DFT results

| Crystal | Space group | Theory | Result |
|---|---|---|---|
| Rb2Sn2(NH3) | #14 | r2SCAN+rVV10 | hole mass (at 10° from [101]) 0.97 m_e; hole mass (at 10° from [10−1]) 3.9 m_e; hole mass (along b) 4.2 m_e |
| KCoTiSe3 | #11 | r2SCAN meta-GGA | hole mass (along [101]) 1.3 m_e; hole mass (along b) 1.7 m_e |
| SrPtV2O8 | #164 | r2SCAN meta-GGA | hole mass (in the ab plane) 1.7 m_e; hole mass (along c) 3.4 m_e |
| RbLi(NO3)2 | #15 | r2SCAN meta-GGA | hole mass (along [101]) 28 m_e; hole mass (at 17° from [10−1]) 35 m_e; hole mass (along b) 43 m_e |
| CdV2O(PO4)2 | #62 | r2SCAN+U | hole mass (along b) 2.3 m_e; hole mass (along c) 4.3 m_e; hole mass (along a) 8.7 m_e |
| CsMgBr3 | #194 | r2SCAN+rVV10 | hole mass (in the ab plane) 1.4 m_e; hole mass (along c) 2.1 m_e |
| Tb2SnS5 | #55 | r2SCAN meta-GGA | hole mass (along a) 0.61 m_e; hole mass (along b) 1.6 m_e; hole mass (along c) 1.7 m_e |
| Rb2Ag2SrBr6 | C2/m | r2SCAN+rVV10 | hole mass (along b) 0.79 m_e; hole mass (at 2° from [10−1]) 1.5 m_e; hole mass (at 22° from the normal to the ab plane) 6.9 m_e |